{"formula": "amorphous indium-gallium oxide (1:2 In:Ga)", "case": "O atom (bonded to 3 Ga; 2.37 Å from the defect) at an O vacancy (charge 0; the missing O was bonded to 3 Ga; nearest metals Ga at 1.4 Å, Ga at 1.6 Å, Ga at 2.3 Å, In at 3.2 Å and In at 3.7 Å)", "xc": "LAK on r²SCAN geometries", "remark": "such values missed their lab check; a learned potential made the glass; includes a lasting rearrangement of the glass", "C_Q(¹⁷O) [MHz]": 5.12}
{"formula": "HfZrO4 (hafnium zirconate)", "sg": "P-1", "case": "Ti at an interstitial site (Ti_i), chemically ordered alloy", "xc": "r2SCAN", "QTAIM charge of the Ti atom with the defect in the -1 charge state [e]": 1.17, "QTAIM charge of the Ti atom with the defect in the -2 charge state [e]": 1.12}
{"formula": "gallium dangling bond back-bonded to three N atoms with an Br atom added, near the interface of Si3N4 on the polar faces of GaN", "case": "0.6 Å deep in GaN, interface 1, Ga-face (0001) GaN/Si3N4", "xc": "HISS", "remark": "one site in one model; the site was built around H, so may be tight; a lower structure may be missing; the passivant also bonds to other atoms; not checked against measurements", "passivation reaction energy relative to Br2 molecules, with the Fermi level at GaN midgap (negative if exothermic) [eV]": -0.07, "passivation energy ΔE_pass with HBr as precursor and 1/2 H2 as by-product (negative = exothermic), E_F at midgap of GaN [eV]": 0.50}
{"formula": "1T-HfS2", "sg": "P-3m1", "case": "Br on S's site", "xc": "r²SCAN+rVV10 with HSE06 band edges", "remark": "a further charge may be stable; this method missed its lab check", "maximum stable charge state [e]": 1, "q_min (lowest stable charge state) [e]": 0.00}
{"formula": "amorphous Ga-Zn oxide (Ga:Zn = 1:5)", "case": "O atom (bonded to 4 Zn; 3.77 Å from the defect) at an O vacancy (charge +2; the missing O was bonded to 4 Zn; nearest metals Zn at 2.0 Å, Zn at 2.2 Å, Zn at 2.6 Å, Zn at 2.9 Å and Zn at 3.3 Å)", "xc": "r2SCAN", "remark": "such values missed their lab check; a learned potential made the glass; the sign means little, as η is near 1", "C_Q(¹⁷O) [MHz]": -1.47, "quadrupole asymmetry parameter η": 0.99}
{"formula": "polar orthorhombic (Pca21) Hf0.5Zr0.5O2 with Zn on 3.12% of the cation sites and W on 3.12% of the cation sites", "case": "stress-free, one quasi-random Hf15Zr15ZnWO64 cell, uniform polarization reversal with the polar and spacer layers swapping roles", "xc": "r²SCAN+rVV10", "remark": "this method missed its lab check; another path to the same state is lower; real films switch at far lower fields", "homogeneous-switching coercive field from the path's steepest slope, forward [MV/cm]": 12.3, "intrinsic coercive field from the maximum slope of the switching path, backward [MV/cm]": 13.2}
{"formula": "4H-carborundum", "case": "complex formed by B substituting for C and Ga substituting for Si (BC–GaSi), 4H polytype, charge -1, spin 1/2, on the hexagonal site of Si and the quasi-cubic site of C, about Cs symmetry, nucleus: C with 3 Si at 1.85 Å and 1 Ga at 1.98 Å, 3.31 Å from the atom with the most spin", "xc": "PBEsol on HSE06 geometries", "¹³C Fermi contact term a [MHz]": 4.39, "anisotropic ¹³C HFC A_aniso (A∥ = A_iso + 2A_aniso) [MHz]": 3.79, "spin-up minus spin-down electron count in the atom's Voronoi cell [electrons]": 0.036}
{"formula": "cubic Rh (metallic rhodium)", "sg": "Fm-3m", "case": "triangular 10-atom Rh island on the (111) surface, unreconstructed, monolayer-high, unfaulted stacking, 6×6 supercell, A-type step edges (square microfacets)", "xc": "PBEsol", "work function [eV]": 4.87}